DFT results

B2 Ni3 Ta2 (Cmmm, no. 65) | r2SCAN | reflectance (450 nm): 52 % | reflectance (550 nm): 54 % | reflectance (633 nm): 59 % | reflectance (650 nm): 60 %
Cl1 S1 Tl3 (C2/m, no. 12) | HSE06 | calculated least direct gap: 1.50 eV | calculated band gap with spin-orbit coupling: 0.50 eV | calculated least direct gap with spin-orbit coupling: 1.30 eV
C16H13Cl5CoN4 (P-1) | r2SCAN+rVV10 | electrons per atom (filled shells, H 1s): 0.6 | band centre from the valence band top (filled shells, H 1s): -7.33 eV | electrons per atom (filled shells, Cl 3p): 5.7 | band centre from the valence band top (filled shells, Cl 3p): -2.30 eV
Ce3 Cs3 Se8 Th1 (R-3m, no. 166) | r2SCAN+rVV10 | nearest neighbours (Th–Se): 2.92 Å | nearest neighbours (Ce–Se): 2.98 Å | nearest neighbours (Cs–Se): 3.63 Å
SrEuGeSe4 (Ama2) | r2SCAN+rVV10 shifted to the HSE06 gap | calculated onset above band gap: 0.02 eV | onset of direct absorption at 10 per μm: 2.50 eV | direct absorption at 589 nm: 4.2 per μm | efficiency of an ideal solar cell 0.5 μm thick by direct absorption: 22.5 %
Ca3PdAs2 (Pnma) | r2SCAN with spin–orbit coupling | r2SCAN gap with the coupling: 0.40 eV
Sc4HfPt5 (P4/mmm) | r2SCAN | interband ε2 (0.5 eV): 23 | interband ε2 (0.75 eV): 9.2 | interband ε2 (1 eV): 8.9 | interband ε2 (1.25 eV): 7.8 | interband ε2 (1.5 eV): 7.9 | interband ε2 (2 eV): 6.3
Ac2 N7 P3 (C2/c, no. 15) | HSE06 | calculated least direct gap: 4.44 eV | calculated band gap with spin-orbit coupling: 4.22 eV | calculated least direct gap with spin-orbit coupling: 4.44 eV